According to G0W0@ωB97X-D3(BJ)//ωB97X-D3(BJ), gaseous Mn(EtCp)(OH) (name: (ethylcyclopentadienyl)(hydroxo)manganese) (remark: not checked against measurements) has an IE of occupied level 31, numbered from the top with degenerate levels merged of 18.1 eV, an IE of occupied level 32, numbered from the top with degenerate levels merged of 20.4 eV, an IE of occupied level 33, numbered from the top with degenerate levels merged of 22.3 eV, an IE of occupied level 34, numbered from the top with degenerate levels merged of 24.7 eV, an IE of occupied level 35, numbered from the top with degenerate levels merged of 26.9 eV and an IE of occupied level 36, numbered from the top with degenerate levels merged of 28.9 eV.

According to G0W0@ωB97X-D3(BJ)//ωB97X-D3(BJ), gaseous Fe(acac)2 (name: bis(acetylacetonato)iron) (remark: not checked against measurements) has an IE of occupied level 31, numbered from the top with degenerate levels merged of 16.3 eV, an IE of occupied level 32, numbered from the top with degenerate levels merged of 16.6 eV, an IE of occupied level 33, numbered from the top with degenerate levels merged of 17.5 eV, an IE of occupied level 34, numbered from the top with degenerate levels merged of 17.8 eV, an IE of occupied level 35, numbered from the top with degenerate levels merged of 19.2 eV and an IE of occupied level 36, numbered from the top with degenerate levels merged of 22.5 eV.

At the G0W0@ωB97X-D3(BJ)//ωB97X-D3(BJ) level, gaseous Co(NH2)(chd) (name: amido(1,3-cyclohexadiene)cobalt) (remark: not checked against measurements; a ground state's spin is unsure) shows an IE of occupied level 31, numbered from the top with degenerate levels merged of 19.7 eV, an IE of occupied level 32, numbered from the top with degenerate levels merged of 20.4 eV, an IE of occupied level 33, numbered from the top with degenerate levels merged of 23.8 eV, an IE of occupied level 34, numbered from the top with degenerate levels merged of 24.3 eV and an IE of occupied level 35, numbered from the top with degenerate levels merged of 26.5 eV.

At the G0W0@ωB97X-D3(BJ)//ωB97X-D3(BJ) level, gaseous Fe(dmbd)(CO)2 (name: dicarbonyl(2,3-dimethylbutadiene)iron) (remark: not checked against measurements; a ground state's spin is unsure) shows an IE of occupied level 31, numbered from the top with degenerate levels merged of 22.7 eV, an IE of occupied level 32, numbered from the top with degenerate levels merged of 23.9 eV, an IE of occupied level 33, numbered from the top with degenerate levels merged of 26.1 eV and an IE of occupied level 34, numbered from the top with degenerate levels merged of 34.7 eV.